{"compound": "W", "system": "vacancy-assisted diffusion of substitutional ruthenium on tungsten sites, path: the lowest for long-range travel", "method": "DFT-PBEsol", "remark": "this method missed its lab check", "migration energy Em at ΔV/V0 = -1.5% (hydrostatic) [eV]": 1.668, "migration energy Em at ΔV/V0 = +1.5% (hydrostatic) [eV]": 1.650, "migration energy at -2% biaxial strain in the (110) plane for the most favorable orientation [eV]": 1.560, "migration energy at +2% biaxial strain in the (110) plane for the most favorable orientation [eV]": 1.496, "diffusion barrier for the most favourable orientation under uniaxial [100] loading, strain -1% [eV]": 1.645, "diffusion barrier for the most favourable orientation under uniaxial [100] loading, strain +1% [eV]": 1.632}